Relaxed structures from a DFT study of Li on Ga's site at the perfect basal screw dislocation in GaN (P63mc)

They can include metastable forms and reference structures, such as a clean host or a free molecule. Learned potentials proposed many of the starting structures, and made any amorphous part.

The defect in the dipole's cell (Ga287LiN288, charge +2, net moment 1.8 μB), relaxed in r2SCAN:
576
Lattice="16.6421 -15.5336 1.5917 16.5744 15.5336 -1.592 0 0 12.7345" pbc="T T T"
N 23.273 7.437 -0.705
Ga 10.372 8.073 -0.61
N 12.212 7.444 -0.465
Ga 21.437 8.088 -0.529
N 21.434 10.039 -0.5
Ga 12.217 10.674 -0.459
N 21.481 4.791 -0.438
Ga 12.224 5.497 -0.412
N 17.741 7.447 -0.414
Ga 15.902 8.087 -0.396
N 15.9 10.038 -0.391
Ga 17.74 10.674 -0.392
N 15.913 4.86 -0.317
Ga 17.751 5.499 -0.334
N 17.731 12.626 -0.315
Ga 15.893 13.263 -0.283
N 12.204 2.264 -0.185
N 17.737 2.263 -0.153
Ga 15.902 2.912 -0.153
N 15.926 -0.32 0.132
Ga 17.756 0.319 0.107
N 21.413 -0.403 0.205
Ga 12.236 0.319 0.179
N 3.861 2.276 0.212
Ga 29.745 2.916 0.203
N 17.757 -2.909 0.322
Ga 15.918 -2.27 0.296
N 12.239 -2.913 0.386
Ga 21.371 -2.365 0.415
N 10.425 -0.319 0.377
N 26.07 2.317 0.384
Ga 10.406 -2.266 0.531
Ga 23.302 -0.412 0.474
Ga 7.604 2.907 0.56
N 7.612 4.858 0.615
Ga 26.048 5.476 0.615
N 10.4 -5.492 0.65
Ga 23.31 -4.771 0.673
N 23.265 -2.745 0.717
Ga 6.697 -4.847 0.931
N 24.214 4.787 0.932
Ga 24.203 8.085 0.868
N 27.029 -5.521 0.981
N 6.685 -2.892 0.963
Ga 24.251 2.824 0.977
Ga 9.441 5.492 0.973
N 9.427 7.446 0.967
Ga 27.036 -2.266 1.094
N 20.511 7.427 1.068
Ga 13.139 8.083 1.135
N 13.143 10.031 1.134
Ga 20.504 10.675 1.11
Ga 4.848 -2.272 1.177
N 9.391 2.25 1.243
N 13.151 4.857 1.202
Ga 20.527 5.472 1.153
N 14.979 7.448 1.195
Ga 18.671 8.079 1.169
N 18.666 10.032 1.188
Ga 14.981 10.671 1.207
N 28.876 -2.913 1.251
N 27.031 -0.303 1.259
Ga 6.639 0.351 1.32
N 20.51 2.235 1.336
N 18.683 4.853 1.258
Ga 14.988 5.499 1.262
N 14.983 12.621 1.3
Ga 18.655 13.264 1.285
N 4.832 -0.319 1.396
Ga 28.854 0.325 1.446
Ga 13.14 2.911 1.396
Ga 18.673 2.905 1.407
N 32.527 -0.319 1.469
Ga 1.143 0.326 1.49
N 14.973 2.268 1.452
N 14.999 -13.264 1.731
N 18.685 -0.325 1.726
Ga 14.998 0.321 1.706
Ga 20.517 0.309 1.742
Ga 18.679 -12.613 1.757
N 13.172 -0.32 1.785
N 28.831 2.269 1.795
Ga 4.793 2.928 1.843
N 18.699 -10.661 1.916
Ga 15.015 -10.03 1.923
N 15 -2.908 1.904
Ga 18.665 -2.274 1.914
N 13.177 -10.671 1.985
Ga 20.535 -10.018 2.002
N 15.006 -8.081 1.994
Ga 18.688 -7.447 2.01
N 18.687 -5.499 2.001
Ga 15.003 -4.858 1.993
N 20.491 -2.932 2.042
Ga 13.162 -2.271 1.952
Ga 9.438 0.319 1.961
N 6.59 2.246 2.027
Ga 27.018 2.932 1.977
N 20.536 -8.066 2.096
Ga 13.168 -7.441 2.059
N 13.167 -5.494 2.072
Ga 20.524 -4.876 2.092
N 24.346 -0.425 2.133
N 9.461 -8.101 2.225
N 9.456 -2.901 2.163
N 26.998 4.866 2.177
Ga 6.665 5.494 2.198
Ga 24.236 -7.432 2.306
N 24.243 -5.463 2.283
Ga 9.467 -4.853 2.253
Ga 24.291 -2.359 2.34
N 7.631 -5.495 2.499
Ga 7.632 -2.255 2.545
Ga 23.28 5.466 2.54
N 23.275 7.423 2.474
Ga 26.105 -4.875 2.553
N 10.388 4.852 2.602
Ga 10.369 8.075 2.575
Ga 21.435 8.075 2.648
N 26.115 -2.932 2.67
N 23.225 2.199 2.691
N 12.21 7.446 2.719
N 21.434 10.031 2.681
Ga 12.218 10.662 2.722
N 3.917 -2.906 2.768
N 7.682 -0.31 2.76
Ga 10.378 2.908 2.832
N 21.441 4.849 2.754
Ga 12.223 5.497 2.771
Ga 17.751 5.499 2.844
N 17.743 7.448 2.767
Ga 15.903 8.085 2.787
N 15.901 10.036 2.796
Ga 17.741 10.673 2.79
Ga 29.791 -2.274 2.855
Ga 26.092 0.31 2.875
Ga 21.426 2.901 2.898
N 15.912 4.861 2.865
N 17.734 12.625 2.871
Ga 15.898 13.262 2.906
N 29.785 -0.323 3.019
Ga 3.897 0.337 3.037
N 12.204 2.263 2.997
N 17.738 2.268 3.022
Ga 15.902 2.913 3.026
N 2.071 -0.318 3.057
Ga 31.612 0.322 3.084
N 17.758 -13.261 3.327
Ga 15.927 -12.62 3.337
N 15.925 -0.318 3.315
Ga 17.754 0.325 3.288
N 21.46 -0.34 3.381
Ga 12.235 0.318 3.362
N 3.862 2.275 3.395
Ga 29.76 2.918 3.391
N 15.937 -10.67 3.501
Ga 17.774 -10.028 3.514
N 17.751 -2.909 3.511
Ga 15.916 -2.269 3.482
Ga 23.261 0.335 3.495
N 26.016 2.237 3.536
N 21.465 -10.653 3.597
Ga 12.258 -10.023 3.602
N 17.77 -8.079 3.597
Ga 15.929 -7.444 3.585
N 15.927 -5.494 3.586
Ga 17.764 -4.859 3.585
N 12.237 -2.914 3.569
Ga 21.462 -2.292 3.608
N 10.424 -0.32 3.559
N 12.239 -8.077 3.657
Ga 21.463 -7.45 3.71
N 21.466 -5.5 3.693
Ga 12.237 -4.863 3.669
Ga 10.405 -2.266 3.713
Ga 7.605 2.904 3.744
Ga 10.396 -7.45 3.802
N 10.399 -5.498 3.83
N 7.613 4.855 3.801
Ga 26.054 5.502 3.803
N 23.306 -8.082 3.879
Ga 23.304 -4.872 3.878
N 23.29 -2.927 3.887
Ga 24.199 8.085 4.046
Ga 6.695 -4.85 4.113
N 6.684 -2.894 4.146
N 24.225 4.846 4.129
N 27.019 -5.509 4.163
Ga 24.228 2.902 4.162
Ga 9.444 5.487 4.158
N 9.433 7.439 4.152
Ga 27.039 -2.28 4.295
Ga 20.505 5.504 4.343
N 20.504 7.451 4.256
Ga 13.137 8.083 4.32
N 13.137 10.032 4.32
Ga 20.503 10.674 4.291
N 28.866 -2.923 4.423
Ga 4.848 -2.272 4.36
N 27.052 -0.334 4.45
N 9.392 2.249 4.427
N 13.149 4.859 4.386
N 18.669 4.865 4.445
Ga 14.986 5.501 4.445
N 14.977 7.45 4.379
Ga 18.664 8.088 4.353
N 18.663 10.039 4.374
Ga 14.977 10.672 4.39
Ga 6.638 0.349 4.505
N 20.476 2.262 4.529
N 14.971 12.623 4.483
Ga 18.655 13.263 4.471
N 4.832 -0.32 4.581
Ga 28.861 0.32 4.627
N 14.972 2.27 4.634
Ga 13.138 2.913 4.579
Ga 18.652 2.917 4.595
N 32.533 -0.321 4.661
Ga 1.147 0.325 4.677
N 15.012 -13.264 4.919
Ga 18.68 -12.615 4.941
N 18.684 -0.321 4.903
Ga 14.994 0.323 4.888
Ga 20.507 0.331 4.915
N 13.17 -0.32 4.967
N 28.82 2.265 4.969
Ga 4.793 2.924 5.028
N 18.698 -10.664 5.1
Ga 15.018 -10.029 5.107
N 14.996 -2.909 5.086
Ga 13.16 -2.27 5.135
Ga 18.683 -2.271 5.088
Ga 9.439 0.319 5.144
Ga 26.995 2.913 5.128
N 13.183 -10.67 5.17
Ga 20.534 -10.024 5.19
N 15.007 -8.08 5.177
Ga 13.167 -7.443 5.242
Ga 18.692 -7.442 5.195
N 18.693 -5.492 5.184
Ga 15.002 -4.858 5.175
N 20.521 -2.906 5.197
N 24.305 -0.319 5.234
N 6.591 2.244 5.212
N 20.533 -8.076 5.287
N 13.165 -5.494 5.255
Ga 20.532 -4.858 5.267
N 9.457 -2.902 5.345
N 9.464 -8.084 5.41
Ga 9.466 -4.854 5.434
N 26.999 4.855 5.351
Ga 6.662 5.488 5.386
Ga 24.238 -7.454 5.502
N 24.246 -5.501 5.482
Ga 24.253 -2.262 5.462
N 7.63 -5.494 5.681
Ga 26.082 -4.862 5.737
Ga 7.633 -2.256 5.727
Ga 23.271 5.498 5.727
N 23.269 7.448 5.659
N 26.073 -2.91 5.839
N 10.389 4.851 5.788
Ga 10.366 8.084 5.759
Ga 21.43 8.092 5.834
N 7.683 -0.311 5.943
N 23.197 2.239 5.875
N 21.432 4.875 5.936
N 12.207 7.45 5.905
N 21.433 10.043 5.867
Ga 12.206 10.67 5.905
N 3.917 -2.906 5.952
Ga 29.778 -2.274 6.038
Ga 26.057 0.324 6.033
Ga 10.379 2.908 6.018
Ga 12.222 5.5 5.956
Ga 17.741 5.507 6.03
N 17.738 7.455 5.953
Ga 15.898 8.09 5.972
N 15.896 10.04 5.981
Ga 17.736 10.678 5.975
Ga 21.401 2.928 6.081
N 15.905 4.864 6.051
N 17.726 12.63 6.055
Ga 15.888 13.265 6.09
N 2.07 -0.319 6.246
N 29.78 -0.324 6.207
Ga 3.896 0.337 6.223
N 12.206 2.264 6.182
N 17.723 2.272 6.21
Ga 15.893 2.916 6.212
Ga 31.608 0.322 6.27
N 17.762 -13.262 6.512
Ga 15.934 -12.618 6.523
N 15.919 -0.317 6.495
Ga 12.236 0.319 6.546
Ga 17.746 0.327 6.465
N 21.442 -0.318 6.56
Ga 23.239 0.364 6.645
N 3.862 2.274 6.582
Ga 29.754 2.918 6.566
N 15.94 -10.669 6.685
Ga 17.775 -10.027 6.698
N 17.751 -2.906 6.68
Ga 15.916 -2.268 6.659
N 10.425 -0.318 6.743
N 26.006 2.254 6.709
N 21.464 -10.66 6.782
Ga 12.257 -10.027 6.783
N 12.239 -8.078 6.84
N 17.77 -8.078 6.779
Ga 15.929 -7.443 6.768
N 15.927 -5.493 6.768
Ga 17.763 -4.856 6.765
N 12.238 -2.911 6.753
Ga 21.454 -2.274 6.788
Ga 21.464 -7.442 6.892
N 21.47 -5.488 6.871
Ga 12.239 -4.859 6.852
Ga 10.405 -2.265 6.896
Ga 7.606 2.905 6.931
Ga 10.399 -7.438 6.985
N 10.4 -5.489 7.013
Ga 23.307 -4.838 7.048
N 23.293 -2.882 7.021
N 7.613 4.855 6.987
Ga 26.057 5.512 6.975
N 23.301 -8.093 7.069
Ga 24.202 8.1 7.228
N 27.008 -5.497 7.342
Ga 6.696 -4.846 7.295
N 6.685 -2.891 7.329
Ga 24.219 2.931 7.32
N 24.226 4.872 7.305
Ga 9.443 5.491 7.341
N 9.429 7.443 7.334
N 20.499 7.464 7.442
Ga 4.849 -2.272 7.544
Ga 27.006 -2.267 7.479
Ga 20.496 5.52 7.526
Ga 13.134 8.09 7.505
Ga 18.659 8.095 7.538
N 13.13 10.04 7.502
Ga 20.501 10.678 7.477
N 28.84 -2.915 7.6
N 27.021 -0.318 7.626
N 9.393 2.25 7.612
N 13.149 4.86 7.571
N 18.664 4.871 7.628
Ga 14.985 5.504 7.632
N 14.974 7.454 7.565
N 18.66 10.044 7.557
Ga 14.97 10.677 7.574
Ga 6.639 0.35 7.689
N 20.462 2.276 7.714
N 14.956 12.629 7.665
Ga 18.653 13.266 7.653
N 4.833 -0.32 7.765
Ga 28.837 0.324 7.803
N 14.972 2.272 7.823
Ga 13.139 2.914 7.765
Ga 18.64 2.923 7.779
N 32.52 -0.318 7.851
Ga 1.139 0.326 7.864
N 15.007 -13.263 8.098
Ga 18.68 -12.615 8.127
N 18.666 -0.318 8.081
Ga 14.997 0.324 8.073
Ga 20.481 0.341 8.09
N 28.819 2.269 8.143
N 13.172 -0.318 8.152
Ga 4.794 2.929 8.213
N 18.698 -10.664 8.284
Ga 15.019 -10.029 8.289
N 14.998 -2.907 8.268
Ga 13.162 -2.268 8.318
Ga 18.669 -2.269 8.262
Ga 9.44 0.319 8.329
Ga 27.004 2.931 8.286
N 13.184 -10.67 8.35
Ga 20.534 -10.023 8.372
N 15.008 -8.079 8.359
Ga 13.168 -7.441 8.423
Ga 18.691 -7.442 8.377
N 13.166 -5.493 8.438
N 18.689 -5.492 8.365
Ga 15.003 -4.857 8.358
Ga 20.526 -4.852 8.441
N 20.494 -2.903 8.359
N 6.591 2.245 8.397
N 20.532 -8.076 8.467
N 9.458 -2.896 8.529
N 24.277 -0.289 8.459
N 27.003 4.872 8.524
N 9.466 -8.074 8.59
Ga 9.468 -4.847 8.617
Ga 6.665 5.498 8.571
Ga 24.234 -7.443 8.682
N 24.239 -5.493 8.654
Ga 24.212 -2.24 8.661
N 23.268 7.465 8.839
N 7.632 -5.483 8.865
Ga 26.07 -4.847 8.923
Ga 7.633 -2.254 8.911
Ga 23.27 5.522 8.899
Ga 10.364 8.087 8.939
N 26.049 -2.895 9.028
N 23.198 2.311 9.021
N 10.387 4.854 8.973
Ga 21.428 8.094 9.022
N 3.916 -2.902 9.135
N 7.684 -0.309 9.128
N 21.432 4.894 9.114
Ga 12.221 5.501 9.14
N 12.205 7.451 9.088
N 17.74 7.454 9.14
N 21.431 10.045 9.053
Ga 12.199 10.685 9.088
Ga 29.756 -2.268 9.219
Ga 26.023 0.349 9.205
Ga 10.378 2.911 9.202
Ga 21.398 2.955 9.247
N 15.911 4.864 9.237
Ga 17.748 5.506 9.22
Ga 15.9 8.091 9.156
N 15.897 10.041 9.161
Ga 17.737 10.678 9.159
N 17.726 12.63 9.237
Ga 15.888 13.265 9.269
N 2.071 -0.317 9.427
N 29.739 -0.316 9.398
Ga 3.896 0.339 9.405
N 12.205 2.264 9.366
N 17.733 2.272 9.403
Ga 15.899 2.916 9.401
Ga 31.583 0.321 9.458
N 17.757 -13.261 9.697
Ga 15.926 -12.62 9.707
N 15.923 -0.317 9.683
N 21.414 -0.316 9.719
Ga 12.237 0.319 9.731
Ga 17.751 0.326 9.655
Ga 15.916 -2.268 9.844
Ga 23.158 0.478 9.783
N 3.861 2.276 9.764
Ga 29.743 2.913 9.751
N 15.937 -10.671 9.87
Ga 17.773 -10.028 9.881
Ga 17.762 -4.859 9.946
N 12.24 -2.91 9.937
N 17.75 -2.908 9.864
Ga 21.451 -2.278 9.942
N 10.426 -0.318 9.928
N 26.038 2.284 9.868
N 21.466 -10.652 9.967
Ga 12.261 -10.022 9.963
N 12.242 -8.074 10.023
N 17.769 -8.079 9.962
Ga 15.928 -7.443 9.952
N 15.925 -5.494 9.952
N 21.457 -5.5 10.045
Ga 12.241 -4.857 10.035
Ga 21.463 -7.444 10.071
N 23.223 -2.885 10.143
Ga 10.406 -2.265 10.082
Ga 7.606 2.907 10.113
Ga 26.074 5.535 10.149
Ga 10.404 -7.431 10.165
N 10.402 -5.484 10.196
Ga 23.282 -4.802 10.201
N 7.613 4.857 10.169
N 23.305 -8.079 10.256
Ga 24.293 3.003 10.412
Ga 24.202 8.093 10.416
N 27.007 -5.498 10.519
Ga 6.696 -4.846 10.482
N 6.685 -2.89 10.513
N 24.241 4.916 10.469
Ga 9.44 5.498 10.522
N 9.424 7.453 10.516
N 20.508 7.445 10.634
Ga 4.848 -2.271 10.727
Ga 26.949 -2.264 10.695
Ga 20.519 5.495 10.724
N 14.975 7.453 10.747
Ga 13.135 8.091 10.685
Ga 18.667 8.087 10.725
N 13.133 10.041 10.679
N 18.664 10.039 10.74
Ga 20.502 10.679 10.662
N 28.824 -2.896 10.782
N 26.904 -0.299 10.849
N 9.392 2.25 10.795
N 13.15 4.858 10.752
N 18.682 4.859 10.816
Ga 14.986 5.503 10.815
Ga 14.974 10.676 10.756
N 14.965 12.626 10.845
Ga 18.653 13.266 10.835
N 4.833 -0.318 10.948
Ga 6.639 0.351 10.871
N 20.496 2.242 10.894
Ga 13.139 2.912 10.948
N 32.523 -0.318 11.024
Ga 1.139 0.327 11.042
Ga 28.79 0.316 11.002
N 14.973 2.269 11.007
Ga 18.665 2.91 10.971
N 14.997 -13.264 11.283
Ga 18.679 -12.612 11.309
N 13.173 -0.319 11.337
N 18.68 -0.327 11.274
Ga 14.998 0.322 11.258
Ga 20.51 0.299 11.284
N 28.805 2.264 11.335
Ga 18.666 -2.277 11.447
Ga 4.794 2.929 11.395
N 13.178 -10.672 11.536
N 18.699 -10.661 11.468
Ga 15.015 -10.03 11.474
N 15.006 -8.081 11.544
Ga 15.003 -4.858 11.543
N 15 -2.908 11.454
N 20.493 -2.928 11.535
Ga 13.163 -2.269 11.504
Ga 9.439 0.32 11.512
Ga 27.003 2.952 11.476
Ga 20.535 -10.016 11.557
Ga 13.167 -7.44 11.608
Ga 18.688 -7.446 11.561
N 13.166 -5.492 11.623
N 18.684 -5.498 11.55
Ga 20.522 -4.872 11.611
N 6.59 2.245 11.579
N 20.535 -8.065 11.656
N 9.458 -2.9 11.714
N 23.948 0.707 11.739
N 26.997 4.877 11.709
Ga 6.665 5.502 11.748
N 9.472 -8.061 11.771
N 24.241 -5.434 11.84
Ga 9.468 -4.852 11.804
Li 24.278 -2.74 11.768
Ga 24.234 -7.407 11.864
N 7.63 -5.488 12.051
Ga 26.112 -4.835 12.121
Ga 7.633 -2.255 12.095
N 23.437 2.147 12.061
Ga 23.293 5.488 12.095
N 10.387 4.856 12.153
N 3.916 -2.902 12.319
N 26.153 -2.928 12.271
N 7.683 -0.31 12.311
Ga 29.766 -2.273 12.399
Ga 21.466 2.823 12.426
Ga 10.377 2.911 12.384
Ga 26.059 0.474 12.458
N 2.071 -0.316 12.607
N 29.759 -0.319 12.561
Ga 3.896 0.339 12.587
Ga 31.594 0.321 12.631
N 17.755 -13.259 12.878
Ga 15.924 -12.62 12.889
N 15.936 -10.671 13.053
N 21.467 -10.652 13.148
Ga 17.772 -10.029 13.064
N 17.767 -8.08 13.146
Ga 15.927 -7.444 13.135
N 15.926 -5.494 13.137
Ga 17.764 -4.86 13.134
Ga 12.261 -10.02 13.15
N 12.241 -8.074 13.208
N 21.477 -5.459 13.237
Ga 12.239 -4.861 13.221
Ga 21.471 -7.425 13.257
N 23.305 -8.073 13.43
Ga 10.399 -7.443 13.359
